Simulation summary

crystal  symmetry  method  remark  ΔHf [eV per atom]  experiment
Mo2CAl  P-6m2  DFT (LDA)  -  -0.13  -
GaN  -  DFT (LDA)  doubtful: it includes the strain energy of another functional's geometry  -0.81  formation enthalpy = -37.7 kcal/mol (N2 equilibrium pressure)
MgCuP  P63/mmc  PW91  doubtful: it includes the strain energy of another functional's geometry  -0.40  -
Hf3Ge  Pm-3n  DFT-PBE  -  -0.22  -
NaAuTe  P63/mmc  DFT-r2SCAN  -  -0.62  -
W2CSi  Pmm2  DFT-PBEsol  -  0.06  -
SrCd2Si2  I4/mmm  DFT-PBEsol  -  -0.25  -
ordered Mg0.25Cd0.75Ag  Im-3m  DFT-PBE  -  -0.11  -
ordered Sc0.5Ga0.5N  R-3m  DFT-PBEsol  -  -1.11  -
LiPO3  R-3c  DFT-PBEsol  -  -2.11  LiPO3 (monoclinic, P2/c): formation enthalpy = -1254.8 kJ/mol (298 K)
rock-salt MgS  Fm-3m  DFT-PBE  -  -1.43  formation enthalpy = -348 kJ/mol (niningerite, 298.15 K)
LaAl6  Pm-3m  DFT-r2SCAN  -  0.48  -
ordered In0.25Al0.75P  I-42m  DFT-PBEsol  -  -0.48  -
ZrS  P4/nmm  DFT (LDA)  -  -1.79  -
ordered Cs0.75Rb0.25Br  Pm-3m  DFT-PBE  -  -1.86  -
OsSi  Pm-3m  MS2  -  -0.25  OsSi (P213): formation enthalpy = -65.2 kJ/mol (298 K)